Simulation summary

[DFT (LDA)] TiF3Cl [Pm-3m]: largest local magnetic moment (spin contribution) = 0.000 Bohr magnetons
[HSEsol] alpha-manganous sulfate, -3.6% (001) biaxial strain: largest local magnetic moment (spin contribution) = 4.624 Bohr magnetons; vs measured: unstrained MnSO4 (orthorhombic, Cmcm): ordered moment 4.8 μB (for Mn, 4.2 K)
[DFT-HSE06] VSn4S4Se6 [P3m1]: largest local magnetic moment (spin contribution) = 1.336 Bohr magnetons
[DFT-HSE06] Eu2MnH6 [P-3m1]: largest local magnetic moment (spin contribution) = 6.811 Bohr magnetons
[DFT-HSE06] ZnNiO2 [R3m], spins up-down-up-down: largest local magnetic moment (spin contribution) = 1.723 Bohr magnetons
[B1WC] CaReF6 [R-3]: largest local magnetic moment (spin contribution) = 2.598 Bohr magnetons, median photon energy hν for optical transitions = 12.99 eV
[HISS] Ta2Ag9Ni [P4/mmm] (remark: doubtful): largest local magnetic moment (spin contribution) = 1.857 Bohr magnetons
[DFT-PBEsol] wurtzite-stannite Cu2MnSiSe4: largest local magnetic moment (spin contribution) = 4.133 Bohr magnetons
[DFT-HSE06] TlCdCrI6 [P312]: largest local magnetic moment (spin contribution) = 3.185 Bohr magnetons
[SCAN+rVV10] FeNiHf2O6 [R3]: largest local magnetic moment (spin contribution) = 3.659 Bohr magnetons
[DFT-r2SCAN] BaIrPtO6 [P312], +1% (0001) biaxial strain: largest local magnetic moment (spin contribution) = 1.361 Bohr magnetons, energy relative to the unstrained structure = 1.822 meV/atom, mean in-plane stress (negative in compression) = 2.062 GPa
[DFT-r2SCAN] VAu2 [Cmcm], +2.4% (010) biaxial strain (remark: doubtful: the result may have an error that comes from the set-up or the analysis): largest local magnetic moment (spin contribution) = 2.339 Bohr magnetons
[DFT-HSE06] ZnCrF6 [R-3]: largest local magnetic moment (spin contribution) = 1.735 Bohr magnetons
[DFT-HSE06] Li14Mn2O9 [P-3]: largest local magnetic moment (spin contribution) = 4.071 Bohr magnetons
[r2SCAN+SOC] RbCrTeO6 [P312], under 15 GPa pressure: largest local magnetic moment (spin contribution) = 1.105 Bohr magnetons, max. abs. orbital moment on a single atom = 0.004 Bohr magnetons
[DFT-PBEsol] CdMnSe2 [R3m] (remark: not the ground state): largest local magnetic moment (spin contribution) = 4.294 Bohr magnetons